Calculated properties

PBEsol predicts that Al4HfZrO10 (Amm2) (remark: doubtful: the cell and its end members may not have kept one structure) has a mixing enthalpy with respect to Cmcm Al2ZrO5 and Cmcm Al2HfO5 of 0.120 meV atom⁻¹.